First-principles data

CaHfCu2 (space group P4/mmm) was studied in PET-OMat-S (machine-learned potential), where its volume equals 19 Å³/atom.

Within vdW-DF3-opt1, lead(II,IV) oxide (space group P21/c, #14) is found to have a calculated smallest direct gap of 2.195 eV.

Within BEEF-vdW, GaOSc3 (space group Pm-3m, #221) (on the lattice of Sc3FeO) (remark: without LO-TO splitting) is found to have a highest zone-center phonon of 505 cm-1.

Within hybrid DFT (HSE06), AlPd (space group Pmmn, #59) (on the lattice of NiAl) (remark: without LO-TO splitting) is found to have a highest zone-center phonon of 434 cm-1.

ClFI2O4Tl4 (space group Fmm2, #42) was studied in vdW-DF2, where its volume equals 25 Å³/atom.

Within WC, BaLi2P2 (space group I4/mmm, #139) (remark: doubtful: the gap is so narrow that the bands may be crossed or inverted) is found to have a calculated smallest direct gap of 0.213 eV.

RhAg (space group Pm-3m) was studied in MS-PBEl, where its magnetic moment equals 0.6 μB/atom.

Within PET-OMAD-S (machine-learned potential), Pd6SbSc (space group P4/mmm, #123) is found to have an elastic constant C44 of 80.18 GPa, a Poisson's ratio (Hill average) of 0.318, a longitudinal speed of sound in a polycrystal of 4.810 km/s, a transverse speed of sound in a polycrystal of 2.485 km/s and an elastic Debye temperature of 332.0 K.